First-principles data

We ran r2SCAN shifted to the HSE06 gap on hexagonal Sr3ReH7 [P63/mmc] and found that its refractive index at 589 nm (across c) is 2.31 and its refractive index at 589 nm (along c) is 2.26.
We ran r2SCAN shifted to the HSE06 gap on rhombohedral BaHfS3 [R-3c] and found that its refractive index at 589 nm (across c) is 3.16 and its refractive index at 589 nm (along c) is 3.27.
When C11H8Br2N4 [Cc] is calculated with r2SCAN+rVV10 shifted to the HSE06 gap, the refractive index at 589 nm (along b) is 1.81, the refractive index at 589 nm (nearly perpendicular to the ab plane) is 2.05 and the refractive index at 589 nm (at 4° from a) is 2.45.
When monoclinic Na2LiNpO4 [P2/m] is calculated with r2SCAN shifted to the HSE06 gap, the refractive index at 589 nm (at 52° from c) is 1.74, the refractive index at 589 nm (at 36° from a) is 1.95 and the refractive index at 589 nm (along b) is 2.12.